First-principles data

Task: estimate the DD-RSH-CAM result for Rh on Si's site in alpha-Si3N4 (space group P31c) (on the 6c site with 4 N neighbours at a mean 1.74 Å) (remark: this charge state isn't settled).
Answer: minimum Rh–N interatomic distance in charge state -2 2.02 angstrom, magnitude of the Rh displacement from its lattice site for defect charge -2 0.15 angstrom, minimum Rh–N interatomic distance in charge state -4 2.07 angstrom, magnitude of the Rh displacement from its lattice site for defect charge -4 0.65 angstrom, minimum Rh–N interatomic distance in charge state -5 2.05 angstrom and magnitude of the Rh displacement from its lattice site for defect charge -5 0.81 angstrom